Formula & Symmetry & System & Theory & Remark & Result \\
\hline
gaseous Ga(C5Me5)Me⁻ & - & singlet, rearranged, anion of: methyl(pentamethylcyclopentadienyl)gallium & ωB97X-D3(BJ) & - & zero-point energy 6.921 eV \\
bare Mo(110) & - & C atom (bonded to 2 H, O and C) of intact adsorbed SiMe3(OEt), coverage 0.89 per nm² & PBEsol ΔSCF on r²SCAN+rVV10 geometries & its lab check passed, but had no case like this & core-level C 1s binding energy (from the Fermi level, calibrated to one measured line) 286.48 eV \\
amorphous InGaZnO4 (cooled at 270 K/ps) & - & In atom (bonded to 6 O at 2.07 to 2.31 Å), defect-free, quenched sample 5 & LAK on r²SCAN geometries & such values missed their lab check, which had only other elements; a learned potential made the glass; the sign means little, as η is near 1 & quadrupole coupling C_Q of ¹¹⁵In -161 MHz \\
α-cristobalite SiO2(101) with 4.9 single silanols per nm² & - & loss peak (mostly the bend of OH bonded to Si) in the infrared difference spectrum (after less before, reacting groups only, field normal to the surface, 20 cm-1 line width) of the step O-Hf(C5H5)(NMe2)2* → O-HfH(C5H5)(NMe2)* + MeN=CH2 (earlier: HfCp(NMe2)3 binds at O-H and loses NMe2 as HNMe2), 1.6 nm² cell & r²SCAN+rVV10 & not checked against measurements; the product may have lower forms & infrared intensity lost (per cell, as that of one line of the same height) 38 km/mol \\
the reaction Rh(Cp)* → Rh(cyclo[CCHCHCHCH])* + H* on Al/Rh-terminated RhAl(110) & - & - & harmonic transition-state theory on rev-vdW-DF2 & this method missed its lab check on barriers & log10 of the forward rate constant in s⁻¹ (200 °C) -0.3; log10 of the forward rate constant in s⁻¹ (300 °C) 1.9; log10 of the forward rate constant in s⁻¹ (400 °C) 3.5; log10 of the backward rate constant in s⁻¹ (300 °C, per site at unit coverages) 7.5 \\
a free-standing (111) film of 6 cation layers cut from polar orthorhombic (Pca21) HfO2 & - & polar axis c, bare & one-shot HSE06 on r²SCAN+rVV10 orbitals and geometries & not checked against measurements; the k-mesh can miss a band edge & electron affinity (from the bulk band edge, polarization's positive face) 0.57 eV; electron affinity (from the bulk band edge, polarization's negative face) 3.28 eV \\
MoCl₅ adsorbate on a distorted, bare cubic TaN(100) slab & - & not dissociated, surface concentration 0.65E14 cm-2 & r²SCAN+rVV10 & the thin slab distorts; the surface is metastable, as it has a lower form & deformation energy of the surface 1.73 eV; deformation energy of the adsorbate 2.72 eV; interaction energy of the deformed adsorbate and surface -12.39 eV; nonlocal dispersion term of the adsorption energy -0.83 eV \\
wurtzite Al₀.₇₅Sc₀.₂₅N doped with Zn on 12.5% of cation sites and charge-compensated by vacancies on 4.17% of the N sites & - & fully relaxed Al₃₀Sc₁₂Zn₆N₄₆ supercell, one special quasi-random structure & DFT-r2SCAN & the same calculation in r2SCAN+rVV10 missed its lab check & optical permittivity perpendicular to c 5.08; optical permittivity along c 5.35 \\
hexagonal ruthenium & No. 194 & H interstitial, lowest-energy site, H coordinated by 6 Ru, relative to gas-phase H₂ & DFT-r2SCAN & - & solution energy (without zero-point energy) 0.30 eV; solution energy (with zero-point energy) 0.34 eV \\
HF-mediated Ge–Si bond scission in the SiGe model cluster Ge(SiH₃)F₂-SiH₃ in water & - & 3 additional explicit water molecules, 1 M etchant, direct pathway without adduct formation & ωB97M-V/C-PCM//B3LYP-D4 & this method missed its lab check; the change with temperature is unreliable; ωB97M-V's barriers for Ge and SiGe are far above those from measured etch rates & log10 of the Eyring rate per bond in s⁻¹ (80 °C, 1 mol/L of etchant) -13.4 \\
the reaction CH3C(O)O* → CH2C(O)O* + H* on Rh(211) & - & - & RPBE//rev-vdW-DF2 & not checked against measurements & reaction energy (each species adsorbed separately) 0.92 eV \\
bare W(110) & - & reaction HfCl4 → HfCl3* + Cl* at a full inhibitor layer of (dimethylamino)trimethylsilane (bound by SiMe3(NMe2) → SiC5H14N* + ½ H2; 2.0 per nm²), 1.48 nm² cell, gas at 10 Pa & transition-state theory on optB88-vdW//r²SCAN+rVV10 & not checked against measurements; from a constrained structure, not a true saddle; the inhibitors move aside, over an unknown barrier; the rate leaves out the wait in a deeper state, so may be far too fast; the top may be a constrained point on the way into the layer; with estimated vibrations & log10 of the rate constant of the reaction from the adsorbed state in s⁻¹ (250 °C) 7.1 \\
diamond cubic Si & Fd-3m & Sb on Si's site next to interstitial F, in its lowest form at each charge & DD-r²SCAN & the pair may not be bound & lowest principal value of the elastic dipole (positive if it expands the crystal) (charge +2, Fermi level at the valence band top) 11.6 eV; middle principal value of the elastic dipole (positive if it expands the crystal) (charge +2, Fermi level at the valence band top) 11.6 eV; highest principal value of the elastic dipole (positive if it expands the crystal) (charge +2, Fermi level at the valence band top) 24.0 eV \\
the gas-phase dissociative electron attachment e⁻ + TaS2 → TaS + S⁻ & - & - & ωB97M-V//ωB97X-D3(BJ) & not checked against measurements; a ground state's spin is unsure & thermochemical threshold energy at 0 K 2.94 eV \\
gas-phase dissociation GaMeBr → GaBr + CH3 & - & - & CCSD(T)//ωB97X-D3(BJ) & not checked against measurements & bond dissociation energy at 0 K 0.84 eV \\
product complex of the gas-phase protolysis IrCp(CO)2 + HI → IrI(CO)2 + CpH & - & spin-zero state & ωB97M-V//ωB97X-D3(BJ) & not checked against measurements & enthalpy at 298 K relative to the separated reactants -56.3 kJ/mol \\
HF-mediated Si–Ge bond scission in the SiGe model cluster SiH(SiH₃)₂-GeH₃ in water & - & 3 additional explicit water molecules, 1 M etchant, associative mechanism & ωB97M-V/SMD//B3LYP-D4 & this method missed its lab check & electronic energy of the reactant complex relative to the separated reactants -21.6 kJ/mol; electronic energy of the first transition state relative to the separated reactants (Si-F forms and 2 H transfers) 33.3 kJ/mol; electronic energy of the first intermediate relative to the separated reactants (adduct) 30.5 kJ/mol; electronic energy of the second intermediate relative to the separated reactants (with the bond broken and a new group on the center) 56.2 kJ/mol; electronic energy of the third transition state relative to the separated reactants (H transfer) 68.2 kJ/mol; electronic energy of the product complex relative to the separated reactants -65.8 kJ/mol \\
gaseous SiFClI2 & - & name: chlorofluorodiiodosilane & ωB97X-D3(BJ) & - & zero-point energy 0.194 eV; lowest harmonic wavenumber 82 cm-1; highest harmonic wavenumber 919 cm-1 \\
interstitial Li in amorphous Si₄O₅N₂ & - & charge state 0, averaged over the lowest-energy site in each cell & DD-PBE0 on r²SCAN geometries & not checked against measurements; a learned potential made the glass; charge or spin leaves the guest in some cells & solution energy (against a free Li atom) -2.42 eV \\
La–Ga co-doped polar o-phase ZrO₂ (Pca2_1) with La on 6.25% and Ga on 6.25% of cation sites, compensated by vacancies on 3.12% of O sites & - & fully relaxed Zr₂₈La₂Ga₂O₆₂ supercell, one special quasi-random structure & DFT-PBEsol & the polar phase is strongly distorted; linear only in small fields & mean static permittivity (at fixed strain) 40.6; static permittivity along the long axis a (at fixed strain) 22.7; static permittivity along b (at fixed strain) 32.0; static permittivity along the polar axis c (at fixed strain) 67.1 \\
θ-CuAl₂ with Mn substituted on Al sites at the (112)[1-10] symmetric tilt grain boundary & - & most stable site, solute coverage of 1 atom per 0.83 nm² & DFT-r2SCAN & - & shortest Mn-Cu distance from the solute 2.64 Å; shortest Mn-Al distance from the solute 2.67 Å; Hirshfeld magnetic moment of the Mn solute 3.70 μB; Voronoi volume of the Mn solute 15.7 Å³ \\
gaseous PdCp(NH2)⁺ & - & doublet, cation of: amido(cyclopentadienyl)palladium & ωB97X-D3(BJ) & - & shortest Pd-C distance (center to ligand) 2.124 Å; longest Pd-C distance (center to ligand) 2.372 Å; Pd-N distance 1.911 Å; Cp-Pd-N angle 141 degrees \\
extra H2O (molecular or dissociated to form two hydroxyls) in amorphous In₂O₃ & - & at a site beside a void where it rests at charge 0 as two hydroxyls, with O bonded to In at 2.19 Å, In at 2.20 Å, In at 2.62 Å, and O bonded to In at 2.21 Å, In at 2.23 Å, Fermi level at the conduction band minimum, against water vapour & HISS & a learned potential made the glass; not checked against measurements, and a related check on crystals missed; without dispersion; one site in one model & formation energy (charge 0) -0.95 eV \\
Cu (111), bare & - & reaction Hf(OiPr)4 → Hf(OiPr)3* + OiPr* (Hf(OiPr)4 = tetraisopropoxohafnium) at a full inhibitor layer of acetylacetone (enol) (bound by Hacac → C5H7O2* + ½ H2; 2.7 per nm²), less one molecule per cell,, lateral cell area 1.48 nm², under 10 Pa of gas & transition-state theory on rev-vdW-DF2//r²SCAN+rVV10 & not checked against measurements; a product has no bond to the surface, and might desorb; from a constrained structure, not a true saddle; the inhibitors move aside, over an unknown barrier; the product can fall back, so it assumes a further step that takes 1 s; with estimated vibrations & log10 of the net rate per site in s⁻¹, ignoring competing reactions (150 °C) -6.5; log10 of the net rate per site in s⁻¹, ignoring competing reactions (250 °C) -6.1; log10 of the net rate per site in s⁻¹, ignoring competing reactions (350 °C) -5.8 \\